DFT results

r2SCAN meta-GGA run on ZrAuGa2 [P4/mmm, No. 123] finished: density = 10.17 g/cc, decomposition energy (negative if stable) = 1 meV per atom, cohesive energy Ec = 4.25 eV/atom, DOS(EF) = 0.33 per eV per atom
r2SCAN+rVV10 run on Ag32Sn7TcSe32 [Cm, No. 8] finished: density = 6.62 g/cc, decomposition energy (negative if stable) = 54 meV per atom, cohesive energy Ec = 3.22 eV/atom, DOS(EF) = 0.00 per eV per atom
r2SCAN+rVV10 run on Ba7HfN6 [Pbcn, No. 60] finished: density = 6.36 g/cc, decomposition energy (negative if stable) = 18 meV per atom, cohesive energy Ec = 4.59 eV/atom
r2SCAN+rVV10 run on HgAlSbTe [R3m, No. 160] finished: density = 6.26 g/cc, decomposition energy (negative if stable) = 42 meV per atom, cohesive energy Ec = 2.66 eV/atom
r2SCAN meta-GGA run on Hf2Ti3Ge3 [P63/mcm, No. 193] finished: density = 8.44 g/cc, decomposition energy (negative if stable) = 166 meV per atom, cohesive energy Ec = 5.43 eV/atom, DOS(EF) = 0.54 per eV per atom
r2SCAN meta-GGA run on RbScHBP2O9 [P-1, No. 2] finished: density = 3.11 g/cc, decomposition energy (negative if stable) = -6 meV per atom, cohesive energy Ec = 5.70 eV/atom
r2SCAN meta-GGA run on NbFe6Ge6 [P6/mmm, No. 191] finished: density = 8.11 g/cc, decomposition energy (negative if stable) = 11 meV per atom, cohesive energy Ec = 4.55 eV/atom, DOS(EF) = 0.49 per eV per atom
r2SCAN meta-GGA run on CeHf7O16 [P-1] finished: density = 9.55 g/cc, decomposition energy (negative if stable) = 33 meV per atom, cohesive energy Ec = 7.67 eV/atom
r2SCAN+rVV10 run on InMo3Te3 [P63/m] finished: density = 7.32 g/cc, decomposition energy (negative if stable) = -8 meV per atom, cohesive energy Ec = 4.27 eV/atom
r2SCAN meta-GGA run on MgRuB [Fddd, No. 70] finished: density = 5.79 g/cc, decomposition energy (negative if stable) = 21 meV per atom, cohesive energy Ec = 5.01 eV/atom, DOS(EF) = 0.22 per eV per atom
r2SCAN meta-GGA run on TaVMo2B4 [Cm] finished: density = 9.47 g/cc, decomposition energy (negative if stable) = 16 meV per atom, cohesive energy Ec = 6.79 eV/atom, DOS(EF) = 0.41 per eV per atom
r2SCAN meta-GGA run on CaAs2O6 [P-31m, No. 162] finished: density = 4.59 g/cc, decomposition energy (negative if stable) = -73 meV per atom, cohesive energy Ec = 4.70 eV/atom